First-principles data

Task: estimate the r²SCAN result for Ti on Zr's site at the I2 stacking fault on (0001) in Zr in P63/mmc (remark: not checked against measurements).
Answer: segregation energy at the site closest to the fault plane (negative = bound) -0.008 eV and segregation energy at the lowest-energy site near the fault (negative = bound) -0.026 eV

Task: estimate the HSE result for an O atom (bonded to 2 Si at 1.61 to 1.62 Å with an angle of 136°; 2.1 Å from the defect's centre; 0.3 Å into the Si from the interface) at a regular Si-Si bond with added Cl (charge +1; 1.5 Å into the Si from the interface) in a stack of SiO<sub>2</sub>-covered Si(001) (model #2) (remark: one small model of the interface; the named bond stays whole, and another breaks).
Answer: q<sub>IAO</sub>(O) in the ground state -0.91 e

Q: What does PBEsol on HSE06 geometries give for a Ge-on-N substitution (Ge<sub>N</sub>) in wurtzite AlN in No. 186 (charge +2, spin 3/2, about C3v symmetry, nucleus: Ge with 4 Al at 2.40 to 2.44 Å, part of the defect and with the most spin)?
A: The ⁷³Ge quadrupolar coupling constant is 7.09 MHz and the ∫(ρ↑ − ρ↓) dV over the atom's Voronoi cell is 1.302 electrons.

Task: estimate the HISS result for Cl at an interstitial site in amorphous In-Ga-Zn oxide (In:Ga:Zn = 1:4:1 at. ratio) (at a site where it rests at charge -1 as a chloride ion, with Cl bonded to In at 2.53 Å, In at 2.56 Å, Ga at 2.66 Å, Fermi level at the conduction band minimum, against ½Cl2) (remark: a learned potential made the glass; not checked against measurements; one site in one model).
Answer: E<sub>f</sub> (q = -1) -1.31 eV

Task: estimate the r²SCAN result for wurtzite Ga<sub>0.75</sub>Sc<sub>0.25</sub>N containing 8.33 at.% indium relative to total cations (stress-free, one quasi-random Ga32Sc12In4N48 cell) (remark: not checked against measurements).
Answer: longitudinal bulk acoustic wave velocity along the c axis, open circuit 7.13 km s⁻¹

Task: estimate the r²SCAN+rVV10 result for the reaction SiHCl3(g) → SiCl3* + H* (dissociative adsorption) at neighbouring atoms of two dimers in one row (bare Si and bare Si) on clean Si(001)-2×1 (2.36 nm² cell).
Answer: R(Si-Si) in the transition-state geometry, new bond 2.94 angstrom, transition-state interatomic distance of the H–Si bond made in the reaction 2.00 angstrom, d(Si–H) at the TS (bond cleaved) 1.55 angstrom and lower bound on the imaginary frequency of the transition state 110 1/cm

Task: estimate the r²SCAN result for H at a (20-21)[1-210] STGB in hcp Ru (interstitial, 1.39 solute atoms per nm²).
Answer: d<sub>min</sub>(H-Ru) 1.90 angstrom, Bader charge of the H solute -0.21 e and change in grain boundary normal expansion with respect to the clean boundary 0.02 angstrom

Q: What does r²SCAN give for a K interstitial (K<sub>i</sub>) in 4H-SiC in No. 186?
A: The d<sub>NN</sub>(K–C) at q = +1 is 2.19 angstrom.

Q: What does ωB97M-V//ωB97X-D3(BJ) give for the gas-phase dissociative ionization e⁻ + WO2(NEtMe)2 → WO(NEtMe)2⁺ + O + 2 e⁻ (remark: not checked against measurements)?
A: The minimum energy thermochemically required for the reaction at 0 K is 13.37 eV.

Task: estimate the r²SCAN result for an O atom (bonded to 1 In and 3 Zn; 2.78 Å from the defect) at an O vacancy holding two H (charge 0; as two H on metals; the missing O was bonded to 3 In and 1 Zn; nearest metals Zn at 2.1 Å, In at 2.2 Å, In at 2.3 Å, In at 2.5 Å and Zn at 3.1 Å) in non-crystalline In–Ga–Zn oxide with [In]:[Ga]:[Zn] = 4:2:3 (remark: such values missed their lab check; a learned potential made the glass).
Answer: ¹⁷O QCC (C_Q) 3.22 MHz and asymmetry η<sub>Q</sub> of the quadrupole coupling tensor 0.86

Task: estimate the r²SCAN+rVV10 result for the etch step (*GeF)(*Si)2SiF + HF(g) → (*GeF)(*Si)SiF2 + *SiH (HF breaking the Si-Si back bond) on fluorine-passivated Si<sub>0.5</sub>Ge<sub>0.5</sub>(100)-2×1 surface with a single F bonded to every dimer atom (at the Si that starts bonded to F at 1.60, Si at 2.35, Si at 2.36 and Ge at 2.47 Å, whose 2.36 Å bond breaks, 1.22 nm² cell) (remark: one random arrangement of the alloy).
Answer: Si-F distance at the transition state (a bond that the reaction forms) 1.86 Å, Si-H distance at the transition state (a bond that the reaction forms) 2.00 Å, scissile F–H bond length in the transition structure 1.04 angstrom, scissile Si–Si bond length in the transition-state geometry 2.81 angstrom and lower bound on the imaginary frequency of the transition state 459 1/cm

Task: estimate the r²SCAN+rVV10//rev-vdW-DF2 result for splitting of chemisorbed SiI<sub>3</sub>N(CH<sub>3</sub>)<sub>2</sub> into adsorbed SiI<sub>2</sub>N(CH<sub>3</sub>)<sub>2</sub> and an iodine adatom on Si-terminated NbSi<sub>2</sub>(10-12) (remark: not checked against measurements).
Answer: ΔE<sub>r</sub> (each adsorbed species calculated separately) -1.82 eV

Task: estimate the dielectric-dependent range-separated hybrid r²SCAN result for sulfur interstitial embedded in the layer of an unsupported 1T-HfS<sub>2</sub> monolayer (remark: a further charge may be stable).
Answer: sole stable charge state 0.00 e

Q: What does HSE06 on r²SCAN+rVV10 geometries give for a 5-layer stack of MoS2 in AbA BcB CbC AcA CbC stacking (sites lettered from the bottom, anions in capitals) (remark: not checked against measurements)?
A: The average electrostatic potential at the atoms of layer 2 relative to those of layer 1 (layers numbered from the bottom) is -43.7 mV, the average electrostatic potential at the atoms of layer 3 relative to those of layer 2 (layers numbered from the bottom) is 0.2 mV, the average electrostatic potential at the atoms of layer 4 relative to those of layer 3 (layers numbered from the bottom) is 51.1 mV and the average electrostatic potential at the atoms of layer 5 relative to those of layer 4 (layers numbered from the bottom) is -56.4 mV.

Task: estimate the ωB97M-V/SMD//B3LYP-D4 result for the aqueous SiH<sub>3</sub>-H + HF reaction (Si-H cleavage) (3 further explicit waters, etchant at 1 mol/L, associative path) (remark: this method missed its lab check; in ωB97M-V/SMD it lies below a neighboring minimum, so is no barrier from that side).
Answer: ΔG(separated reactants → TS1) for Si-F formation with 2 H transfers at 25 °C 82.3 kJ/mol and ΔG(TS2, Si–H cleavage + H transfer) vs. separated reactants at 25 °C 76.0 kJ/mol

Q: What does CCSD(T)//ωB97X-D3(BJ) give for the gas-phase dissociative ionization e⁻ + ClF4 → ClF3⁺ + F + 2 e⁻ (remark: not checked against measurements)?
A: The minimum energy thermochemically required for the reaction at 0 K is 12.93 eV.

Task: estimate the r²SCAN+rVV10 result for a single molybdenum adatom on the (100) surface of copper whose outermost layer is 25 at.% molybdenum (remark: not checked against measurements; the added element's arrangement is assumed).
Answer: lowest hopping diffusion barrier 1.097 eV and surface exchange barrier 0.325 eV

Q: What does HSE give for Ag_W point defect in suspended monolayer 2H-WS<sub>2</sub> (remark: not checked against measurements)?
A: The formation energy of the neutral defect referenced to fcc Ag and bcc W is 7.11 eV.

Task: estimate the harmonic transition-state theory on rev-vdW-DF2 result for splitting of chemisorbed SiBrCl into adsorbed SiBr and a chlorine adatom on Si-terminated TaSi<sub>2</sub>(10-12) (remark: this method missed its lab check on barriers; the saddle is mainly another motion than the bond's breaking).
Answer: log10 of the forward rate coefficient in s⁻¹ at 200 °C 9.2, log10 of the forward rate coefficient in s⁻¹ at 300 °C 9.7, log10 of the forward rate coefficient in s⁻¹ at 400 °C 10.1 and lg(k<sub>rev</sub>/s⁻¹) at 300 °C, site-normalised, unit coverages 3.3

Q: What does r²SCAN+rVV10//rev-vdW-DF2 give for splitting of chemisorbed TiHF<sub>3</sub> into adsorbed TiF<sub>3</sub> and a hydrogen adatom on Al-terminated Al<sub>3</sub>Ti(110) (remark: this method puts whole depositions too far uphill; may include the slab's own magnetism)?
A: The ΔE<sub>r</sub> (each adsorbed species calculated separately) is 0.43 eV.

Task: estimate the DLPNO-CCSD(T)/CBS//B3LYP-D4 plus ωB97M-V/SMD solvation result for the aqueous cleavage of the Si-Si bond of Si(SiH3)F2-SiH3 (a cluster model of silicon) by HF (2 further explicit waters, etchant at 1 mol/L, associative path) (remark: this method missed its lab check; the change with temperature is unreliable).
Answer: log10 of the pseudo-first-order Eyring rate constant per bond in s⁻¹ at 80 °C and 1 mol/L etchant -4.1

Q: What does binary-encounter-Bethe (BEB) theory on Hartree-Fock orbitals with an ωB97M-V threshold give for gaseous Si(iPr)Cl3 (name: trichloro(isopropyl)silane) (remark: not checked against measurements)?
A: The maximum total ionisation cross section by electron impact is 19.1 Å² and the incident electron energy at maximum ionization cross section is 73 eV.

Q: What does optB88-vdW//rev-vdW-DF2 give for atomic Al adsorbed on Mo(111) (remark: the same calculation in rev-vdW-DF2 missed its lab check)?
A: The E<sub>f</sub> vs. bulk Al is -1.38 eV.

Task: estimate the r²SCAN+rVV10 result for the reaction 1/2 Cl2(g) → Cl(surface) on initially unpassivated TiN(100) with chlorine adsorbed to an areal density of 11.2 atoms/nm² (0.71 nm² cell) (remark: not checked against measurements; a rebuilt layer, which a real surface needn't reach).
Answer: average reaction energy from zero to this coverage -2.06 eV and mean ΔE<sub>rxn</sub> from 8.4 nm⁻² up to this coverage -1.24 eV

Task: estimate the r²SCAN result for an O atom (neighbours Zn at 1.93 Å (which has 3 O), Zn at 1.95 Å (4 O), Zn at 2.00 Å (4 O), Zn at 2.00 Å (5 O); 2.51 Å from the defect) at interstitial H (charge 0; as H on metal; nearest metals Zn at 1.7 Å, Zn at 1.7 Å, Ga at 2.8 Å, Zn at 2.8 Å and Zn at 3.1 Å) in non-crystalline In–Ga–Zn oxide with [In]:[Ga]:[Zn] = 1:3:6 (remark: a learned potential made the glass; the structure isn't a minimum in HSE06; this form is never the stable one in HSE06).
Answer: spin-up minus spin-down s-electron count in the atomic PAW sphere 0.003 electrons and p-orbital spin population in the atom's PAW sphere 0.091 electrons

Task: estimate the HSE result for Br_Te point defect in suspended monolayer 2H-MoTe<sub>2</sub>.
Answer: highest accessible stable charge state q 1 e and minimum stable charge state -1 e

Q: What does r²SCAN+rVV10 with PBEsol's Born charges and ε∞ give for anatase TiO2 with 2 In for Ti and 2 Ta for Ti in 8 formula units (lowest arrangement found, stress-free, space group P-1, the ideal anatase cell's axes a ≤ b, single domain at 0 K and fixed strain) (remark: this method missed its lab check)?
A: The ⟨ε<sub>s</sub>⟩ is 33.7, the static ε<sub>r</sub> (E ∥ a) is 37.6, the static κ along the b axis is 45.6 and the static k value in the c direction is 17.8.

Q: What does HSE give for S on C's site in C in Fd-3m (in its lowest form at each charge)?
A: The thermodynamic transition level ε(+1/0) relative to the valence band maximum at a hydrostatic volumetric strain of -1.5% is 3.740 eV, the thermodynamic transition level ε(+1/0) relative to the valence band maximum at a hydrostatic volumetric strain of +1.5% is 3.714 eV, the (+1/0) transition level above the valence band maximum under -2% biaxial (001) in-plane strain, for the lowest-energy orientation is 3.373 eV, the (+1/0) transition level above the valence band maximum under +2% biaxial (001) in-plane strain, for the lowest-energy orientation is 3.080 eV, the Fermi level above E<sub>V</sub> at which the stable charge state changes between +1 and 0, for the lowest-energy defect orientation at -1% strain under uniaxial stress along [110] is 3.628 eV and the Fermi level above E<sub>V</sub> at which the stable charge state changes between +1 and 0, for the lowest-energy defect orientation at +1% strain under uniaxial stress along [110] is 3.378 eV.

Q: What does rev-vdW-DF2 give for iPr-dad adsorbed on Si-terminated CoSi2(111) (iPr-dad: 1,4-diisopropyl-1,4-diazabutadiene) (remark: this method missed its lab check)?
A: The E<sub>ads</sub> (negative if bound) is -2.54 eV and the formation energy E<sub>f</sub> with respect to gaseous CH<sub>4</sub>, NH<sub>3</sub> and H<sub>2</sub> is 5.75 eV.

Q: What does r²SCAN ΔSCF on r²SCAN+rVV10 geometries give for a Cl atom (bonded to B, and to Al of the surface; Cl-B 2.08 Å, Cl-surface Al 2.25 Å) of intact adsorbed BCl3 on amorphous Al<sub>2</sub>O<sub>3</sub> surface with F at an areal density of 7.2 atoms/nm² (coverage 0.90 per nm²) (remark: not checked against measurements; one small patch, and a learned potential made the glass; the surface is metastable, as it has a lower form; partly dissociated, with a bond stretched by over 18%; at best metastable, as a reacted form is lower; a bond of the surface opens)?
A: The Cl 2p3/2 core-level shift (CLS) from the line of Cl bound to B in gas-phase BCl<sub>3</sub> is -0.69 eV, the initial-state contribution to the Cl 2p3/2 core-level shift relative to Cl bonded to B in gas-phase BCl<sub>3</sub> is 0.48 eV and the final-state contribution to the Cl 2p3/2 core-level shift relative to Cl bonded to B in gas-phase BCl<sub>3</sub> is -1.17 eV.

Task: estimate the transition-state theory on r²SCAN-D4//PBE0-D3(BJ) result for the gas-phase reaction SiH3(tBu) → SiH4 + Me2C=CH2 (remark: not checked against measurements).
Answer: base-10 logarithm of the high-pressure limiting rate constant (in s⁻¹) at 200 °C -24.3, base-10 logarithm of the high-pressure limiting rate constant (in s⁻¹) at 300 °C -17.7 and base-10 logarithm of the high-pressure limiting rate constant (in s⁻¹) at 400 °C -13.0

Q: What does r²SCAN on HSE06 geometries give for the O self-interstitial (O<sub>i</sub>) in monoclinic ZrO<sub>2</sub> in No. 14 (charge +1, spin 1/2, about C1 symmetry, nucleus: O with 1 O at 1.36 Å and 3 Zr at 2.20 to 2.38 Å, 1.36 Å from the atom with the most spin) (remark: this charge is never the stable one; in a test radical the isotropic part was over 25% off the all-electron value)?
A: The ¹⁷O isotropic hyperfine coupling constant is -26.5 MHz and the b(¹⁷O) in A∥ = a + 2b is -33.0 MHz.